Simulation summary

crystal & symmetry & system & functional & result \\
\hline
GeSb2S4 & I-4m2 & on the lattice of GeSb2Se4 & vdW-DF3-opt1 & calculated band gap 0.00 eV \\
MgCd2Sn2O5 & Cm & - & PBEsol & formation energy -1.38 eV/atom \\